1. hexagonal Co (P6$_{3}$/mmc, hexagonal), decohesion at a (0001) layer of interstitial hydrogen atoms, hydrogen sheet concentration 9.56/nm², equivalent to 1 in every 2 primitive planar cells, neutral supercell, split at an interlayer distance of 1.98 Å: DFT-PBEsol max. atomic magnetic moment (rigid opening displacement δ = 0.25 Å) 1.66 μB, max. atomic magnetic moment (rigid opening displacement δ = 0.45 Å) 1.70 μB, max. atomic magnetic moment (rigid opening displacement δ = 0.5 Å) 1.71 μB, max. atomic magnetic moment (rigid opening displacement δ = 0.65 Å) 1.73 μB, max. atomic magnetic moment (rigid opening displacement δ = 0.9 Å) 1.74 μB, max. atomic magnetic moment (rigid opening displacement δ = 1.4 Å) 1.76 μB
2. W (Im-3m), free-standing 0.6 nm diameter [110] nanowire, 8 atoms per repeat: PBEsol on rescaled r2SCAN geometries largest local magnetic moment on any atom 0.14 μB, lowest site magnetic moment (largest moment taken as positive) 0.02 μB, sum of local magnetic moments per 8-atom cell 0.64 μB
3. cubic Rh (Fm$\bar{3}$m, cubic), freestanding 0.66 nm thick membrane with (111) surface orientation, made, 3 atomic layers thick, top surface covered by an ordered nitrogen overlayer at 8 atoms nm⁻²: RPBE on rescaled r2SCAN geometries (remark: functionals differ widely on its moments) largest local magnetic moment on any atom 0.00 μB
4. RuAl (Pm-3m), free-standing 1.05 nm thick (110) film, 5 atomic layers, with 7.9 O atoms/nm² adsorbed in an ordered layer on the top face: DFT (r2SCAN) (remark: magnetic here, unlike the bulk, perhaps spuriously; functionals differ widely on its moments) largest local magnetic moment on any atom 0.60 μB, lowest site magnetic moment (largest moment taken as positive) -0.02 μB, sum of local magnetic moments per 11-atom cell 1.79 μB
5. cubic Si (Fd$\bar{3}$m, cubic), decohesion at a (111) layer of gallium atoms substituting for silicon, gallium sheet concentration 1.95/nm², equivalent to 1 in every 4 primitive planar cells, neutral supercell, split at an interlayer distance of 2.36 Å: DFT (r2SCAN) max. atomic magnetic moment (rigid opening displacement δ = 2.2 Å) 0.24 μB, maximum local magnetic moment at large rigid separation 0.26 μB
6. cubic IrAl (Pm$\bar{3}$m, cubic), free-standing wire, 0.59 nm across and running along [100],, Al$_{3}$Ir$_{3}$ per period, 6 atoms in total: PBEsol on rescaled r2SCAN geometries (remark: functionals differ widely on its moments; its moments gain little, and may vanish with more k-points) largest local magnetic moment on any atom 0.00 μB
7. hexagonal MoP (P$\bar{6}$m2, hexagonal), freestanding 1.78 nm thick membrane with (11$\bar{2}$0) surface orientation, made, 11-layer slab: PBEsol on rescaled r2SCAN geometries (remark: functionals differ widely on its moments) largest local magnetic moment on any atom 0.00 μB
8. cubic Al (Fm$\bar{3}$m, cubic), decohesion at a (111) layer of manganese atoms substituting for aluminum, manganese sheet concentration 3.63/nm², equivalent to 1 in every 4 primitive planar cells, neutral supercell, split at an interlayer distance of 2.30 Å: DFT (r2SCAN) max. atomic magnetic moment (rigid opening displacement δ = 0.25 Å) 3.47 μB, max. atomic magnetic moment (rigid opening displacement δ = 0.45 Å) 3.53 μB, max. atomic magnetic moment (rigid opening displacement δ = 0.51 Å) 3.55 μB, max. atomic magnetic moment (rigid opening displacement δ = 0.65 Å) 3.57 μB, max. atomic magnetic moment (rigid opening displacement δ = 0.9 Å) 3.60 μB, max. atomic magnetic moment (rigid opening displacement δ = 1.4 Å) 3.62 μB
9. tetragonal NbAs (I4$_{1}$md, tetragonal), freestanding 1.77 nm thick membrane with (001) surface orientation, made, 12 atomic planes, different top and bottom terminations (top: Nb), ordered array of 8.3 H adatoms per nm² on the upper surface: PBEsol on rescaled r2SCAN geometries (remark: functionals differ widely on its moments) largest local magnetic moment on any atom 0.00 μB
10. MoSi2 (I4/mmm), free-standing 0.23 nm thick (110) film, 1 atomic layer: DFT (r2SCAN) (remark: magnetic here, unlike the bulk, perhaps spuriously) largest local magnetic moment on any atom 1.94 μB, lowest site magnetic moment (largest moment taken as positive) -0.07 μB, sum of local magnetic moments per 3-atom cell 1.80 μB
11. TiAl (P4/mmm), free-standing 0.95 nm diameter [001] nanowire, indices of the four-atom cell, 18 atoms per repeat, as Al9Ti9: RPBE on rescaled r2SCAN geometries (remark: another spin state competes) largest local magnetic moment on any atom 1.11 μB, lowest site magnetic moment (largest moment taken as positive) -0.02 μB, sum of local magnetic moments per 18-atom cell 4.73 μB
12. Ir (Fm-3m), free-standing 0.68 nm thick (110) film, 5 atomic layers: DFT (r2SCAN) (remark: magnetic here, unlike the bulk, perhaps spuriously; functionals differ widely on its moments) largest local magnetic moment on any atom 0.34 μB, lowest site magnetic moment (largest moment taken as positive) 0.02 μB, sum of local magnetic moments per 5-atom cell 1.14 μB
13. Mo3Al (Pm-3n), free-standing 0.68 nm thick (100) film, 5 atomic layers, both faces Al/Mo-terminated: RPBE on rescaled r2SCAN geometries (remark: functionals differ widely on its moments) largest local magnetic moment on any atom 0.00 μB
14. hexagonal TaN (P$\bar{6}$m2, hexagonal), freestanding 1.01 nm thick membrane with (0001) surface orientation, made, 7 atomic layers, symmetric Ta termination: DFT (r2SCAN) (remark: magnetic here, unlike the bulk, perhaps spuriously; functionals differ widely on its moments; another spin state competes) largest local magnetic moment on any atom 0.21 μB, lowest site magnetic moment (largest moment taken as positive) 0.00 μB, sum of local magnetic moments per 7-atom cell 0.44 μB
15. Pt (Fm-3m), free-standing 0.42 nm thick (110) film, 3 atomic layers: DFT-PBEsol largest local magnetic moment on any atom 0.49 μB, lowest site magnetic moment (largest moment taken as positive) 0.18 μB, sum of local magnetic moments per 3-atom cell 1.16 μB
16. cubic Cu (Fm$\bar{3}$m, cubic), freestanding 1.24 nm thick membrane with (111) surface orientation, made, 6 atomic layers thick, top surface covered by an ordered nitrogen overlayer at 9 atoms nm⁻²: PBEsol on rescaled r2SCAN geometries largest local magnetic moment on any atom 0.00 μB
17. hexagonal Ru (P6$_{3}$/mmc, hexagonal), free-standing wire, 0.61 nm across and running along [10$\bar{1}$0],, 10 atoms per unit cell: PBEsol on rescaled r2SCAN geometries (remark: functionals differ widely on its moments) largest local magnetic moment on any atom 0.40 μB, lowest site magnetic moment (largest moment taken as positive) -0.01 μB, sum of local magnetic moments per 10-atom cell 1.58 μB
18. cubic NiAl (Pm$\bar{3}$m, cubic), free-standing wire, 0.46 nm across and running along [100],, Al$_{2}$Ni$_{2}$ per period, 4 atoms in total: PBEsol on rescaled r2SCAN geometries (remark: the relaxation wasn't fully converged; its moments gain little, and may vanish with more k-points) largest local magnetic moment on any atom 0.05 μB, lowest site magnetic moment (largest moment taken as positive) 0.01 μB, sum of local magnetic moments per 4-atom cell 0.12 μB
19. tetragonal NbP (I4$_{1}$md, tetragonal), free-standing wire, 0.93 nm across and running along [110],, Nb$_{10}$P$_{10}$ per period, 20 atoms in total: DFT (r2SCAN) (remark: partly reconstructed from the ideal cut; magnetic here, unlike the bulk, perhaps spuriously; functionals differ widely on its moments; another spin state competes) largest local magnetic moment on any atom 0.10 μB, lowest site magnetic moment (largest moment taken as positive) 0.00 μB, sum of local magnetic moments per 20-atom cell 0.60 μB
20. cubic CoSi (P2$_{1}$3, cubic), freestanding 1.1 nm thick membrane with (100) surface orientation, made, 20 atomic planes, top and bottom both Co/Si-terminated, each 0.87 Å from the next Co/Si layer inward as cut, ordered overlayer of 5.2 O adatoms per nm² on the upper surface: DFT (r2SCAN) (remark: magnetic here, unlike the bulk, perhaps spuriously) largest local magnetic moment on any atom 0.95 μB, lowest site magnetic moment (largest moment taken as positive) -0.90 μB, sum of local magnetic moments per 21-atom cell 1.27 μB
21. Mo (Im-3m), free-standing 0.75 nm diameter [100] nanowire, 9 atoms per repeat: PBEsol on rescaled r2SCAN geometries (remark: functionals differ widely on its moments) largest local magnetic moment on any atom 0.00 μB
22. cubic Ta (Im$\bar{3}$m, cubic), free-standing wire, 0.79 nm across and running along [100],, 9 atoms per unit cell: RPBE on rescaled r2SCAN geometries (remark: functionals differ widely on its moments; its moments gain little, and may vanish with more k-points) largest local magnetic moment on any atom 0.00 μB
23. tetragonal TaAs (I4$_{1}$md, tetragonal), freestanding 1.76 nm thick membrane with (001) surface orientation, made, 12 atomic layers thick, inequivalent surfaces, Ta termination on top: PBEsol on rescaled r2SCAN geometries largest local magnetic moment on any atom 0.51 μB, lowest site magnetic moment (largest moment taken as positive) 0.00 μB, sum of local magnetic moments per 12-atom cell 0.55 μB
24. Al3Ti (I4/mmm), free-standing 0.61 nm diameter [110] nanowire, D022 structure, 10 atoms per repeat, as Al7Ti3: RPBE on rescaled r2SCAN geometries largest local magnetic moment on any atom 1.09 μB, lowest site magnetic moment (largest moment taken as positive) -0.01 μB, sum of local magnetic moments per 10-atom cell 2.63 μB
25. cubic Nb (Im$\bar{3}$m, cubic), free-standing wire, 0.65 nm across and running along [100],, 6 atoms per unit cell: PBEsol on rescaled r2SCAN geometries (remark: functionals differ widely on its moments; its moments gain little, and may vanish with more k-points) largest local magnetic moment on any atom 0.00 μB
26. hexagonal Os (P6$_{3}$/mmc, hexagonal), free-standing wire, 0.64 nm across and running along [0001],, 10 atoms per unit cell: PBEsol on rescaled r2SCAN geometries (remark: functionals differ widely on its moments) largest local magnetic moment on any atom 0.09 μB, lowest site magnetic moment (largest moment taken as positive) -0.09 μB, sum of local magnetic moments per 10-atom cell 0.00 μB
27. orthorhombic IrSi (Pnma, orthorhombic), free-standing wire, 0.44 nm across and running along [100],, Ir$_{3}$Si$_{3}$ per period, 6 atoms in total: PBEsol on rescaled r2SCAN geometries (remark: partly reconstructed from the ideal cut) largest local magnetic moment on any atom 0.20 μB, lowest site magnetic moment (largest moment taken as positive) 0.02 μB, sum of local magnetic moments per 6-atom cell 0.46 μB